DFT-r2SCAN gives La3Cd2As6 [No. 12] an electrons per atom (filled shells, La 5d) of 2.0, an electrons per atom (filled shells, La 4f) of 0.2, a band centre from the Fermi level (filled shells, La 4f) of -1.77 eV, an electrons per atom (filled shells, Cd 4d) of 10, a band centre from the Fermi level (filled shells, Cd 4d) of -9.19 eV and an electrons per atom (filled shells, As 4s) of 1.6. DFT-r2SCAN gives Ni2Sc3B2N3 [No. 139] a mean Bader charge (Ni) of -0.18 e, a mean Bader charge (Sc) of 1.84 e, a mean Bader charge (B) of 0.50 e and a mean Bader charge (N) of -2.05 e. DFT-r2SCAN gives Ti2NiAs2 [No. 194] an interband ε2 (0.5 eV) of 73, an interband ε2 (0.75 eV) of 50, an interband ε2 (1 eV) of 36, an interband ε2 (1.25 eV) of 27, an interband ε2 (1.5 eV) of 22 and an interband ε2 (2 eV) of 19. DFT-r2SCAN gives Ti4Mo [No. 87] (remark: metallic, and in good metals electrons carry most of the heat) a bulk over shear modulus of 2.93, a longitudinal sound speed of 5.58 km/s, a transverse sound speed of 2.70 km/s, a mean sound speed of 3.04 km/s, a Debye temperature of 352 K and a minimum lattice thermal conductivity of 0.93 W/(m K). In experiments on Ti0.8Mo0.2 (alloy, bcc (β), Im-3m), the Debye temperature is 305 K (calorimetric, low-temperature specific heat).